Benchmark for SmTlS2 (R-3m)

Lattice constant a
- calculated, GGA-PBEsol: 4.084 Å
- measured: 4.13 Å (alpha-NaFeO2 type)

Lattice constant c
- calculated, GGA-PBEsol: 21.55 Å
- measured: 22.25 Å (alpha-NaFeO2 type)